r²SCAN predicts that La2MnTiS6 in P21/c (300 K) has a lattice thermal conductivity of 1.4 W/(m K), an isotopically pure lattice thermal conductivity of 1.4 W/(m K), a lattice thermal conductivity in 100 nm grains of 1.2 W/(m K), a lattice thermal diffusivity of 0.78 mm²/s, an isochoric heat capacity of 1.78 MJ/(m³ K) and a heat capacity weighted anharmonic linewidth percent of frequency of 5.2.
r2SCAN+rVV10 predicts that Cd4ZnSe5 in R3m has a mean phonon frequency (Cd) of 102 cm-1, a mean phonon frequency (Zn) of 129 cm-1 and a mean phonon frequency (Se) of 149 cm-1.